Computed values

We ran r2SCAN+rVV10 on the etch step *HfF5 + HF(g) → *HfF5-F + H (on 1 O) (HF splitting its H-F bond) on fluorine-terminated m-HfO$_2$($\bar{1}$11) with a F surface density of 18.3 nm⁻² (surface unit cell of 1.31 nm²) (remark: a surface atom is also pulled from its site; the surface is metastable, as it has a lower form) and found that its d(Hf–F) of the new bond in the product is 1.90 Å.